Simulation summary

Calculations on GaCu2RhSc4 [R-3m] with PET-OMat-S (machine-learned potential) yield an elastic constant C44 of 38.35 GPa, a Poisson's ratio (Hill average) of 0.312, a longitudinal speed of sound in a polycrystal of 5.124 km/s, a transverse speed of sound in a polycrystal of 2.676 km/s and an elastic Debye temperature of 342.6 K.
Calculations on Pt8Rh [I4/mmm] (-0.75% uniaxial strain along [001]) with r²SCAN yield a mean transverse strain of 0.312 %.